DFT results

We ran r2SCAN, from the optical spectrum on Pt9Ba2B6 (P6/mmm, No. 191) and found that its plasma energy of the free electrons is 4.26 eV.

When Nd2TiO2N2 (Cmce) is calculated with r2SCAN meta-GGA, the density is 6.90 g/cm³ and the energy above competing phases is 44 meV/atom.

We ran HSE06 hybrid DFT on RbSCN (Cm, No. 8) and found that its calculated band gap is 5.37 eV.

We ran DFT (PBEsol) on AlRh2Mg (Fm-3m, No. 225) and found that its density is 7.80 g/cm³ and its states at Fermi level is 0.28 per eV per atom.

We ran r2SCAN meta-GGA on HgRb6Se4 (P63mc, No. 186) and found that its electronic permittivity is 3.89.

We ran r2SCAN meta-GGA on TiHfO4 (P2/c, No. 13) and found that its density is 7.27 g/cm³, its energy above competing phases is 20 meV/atom and its cohesive energy is 7.28 eV/atom. In the lab, TiHfO4 (Pbcn) shows a density of 7.21 g/cm³.

When SnGa4TeSe3 (Pnma, No. 62) is calculated with r2SCAN+rVV10, the energy of formation is -0.51 eV per atom.

When In4SiP (P-3m1, No. 164) is calculated with DFT (PBEsol), the volume is 23.5 Å³ per atom.

When SnBi2Te2 (I4/mmm, No. 139) is calculated with r2SCAN meta-GGA, the volume is 33.4 Å³ per atom.

We ran r2SCAN meta-GGA on Ti2Sr2O5 (P4/mmm, No. 123) and found that its net moment is 0.04 μB per atom.

When Ag2Pd2Lu3La2 (I4/mmm, No. 139) (element: La) is calculated with PBEsol, harmonic, the root-mean-square displacement of La along one axis at 298 K by PBEsol is 0.143 Å.

When Cu2Pb2Te3 (Pnma, No. 62) is calculated with r2SCAN+rVV10, the density is 7.52 g/cm³, the energy above competing phases is 95 meV/atom and the cohesive energy is 3.35 eV/atom.

When ScBi2KO6 (R3, No. 146) is calculated with r2SCAN meta-GGA, the volume is 14.3 Å³ per atom.

When Al2LiSe3I (Cm, No. 8) is calculated with DFT (PBEsol), the energy of formation is -0.91 eV per atom.

We ran G0W0 with spin-orbit coupling on PdLi2H4 (Cmce, No. 64) and found that its calculated band gap is 2.10 eV.

We ran r2SCAN+rVV10 on Nb4C2PCl2 (R3m, No. 160) (wavelength: 633, thickness: 10) and found that its least plasma energy over polarisations is 0.72 eV, its reflectance at 633 nm is 53 %, its plasmonic quality −ε1/ε2 at 633 nm is 0.00, its lightness L* is 74, its redness a* is 1 and its yellowness b* is 12.

When CuZn3 (P63/mmc) is calculated with r2SCAN meta-GGA, the volume is 13.1 Å³ per atom.

When Cd2Pd2Sr (Pnma, No. 62) is calculated with r2SCAN meta-GGA, the volume is 22.9 Å³ per atom.

We ran r2SCAN meta-GGA on Sn3Li (Pm-3m, No. 221) and found that its energy of formation is -0.05 eV per atom.

When RbGeI3 (Cc, No. 9) is calculated with r2SCAN+rVV10 (remark: without LO-TO splitting), the top optical phonon is 168 cm⁻¹.

When Ca2Li3SbO6 (C2/m, No. 12) is calculated with the Bethe-Salpeter equation (on r2SCAN's bands), the total oscillator strength of the first bright exciton is 0.92 per nm³, the height of the lowest singlet exciton above the lowest triplet is 208.2 meV, the best-polarised oscillator strength of the first bright exciton is 2.8 per nm³, the binding energy of the lowest singlet exciton by the Bethe-Salpeter equation is 0.732 eV and the height of the first bright exciton above the lowest singlet is 306 meV.

We ran r2SCAN+rVV10, from the Fermi surface on HgAgY (P-6m2, No. 187) and found that its mean plasma frequency is 4.30 eV.

We ran DFT (PBE) on Nb2HTe4 (R3m, No. 160) and found that its net moment is 0.00 μB per atom.

When TaK3O4 (Pmn21, No. 31) is calculated with G0W0 from r2SCAN, the least direct gap by G0W0 from r2SCAN is 6.33 eV and the excess of the least direct gap over the band gap by G0W0 from r2SCAN is 0.03 eV.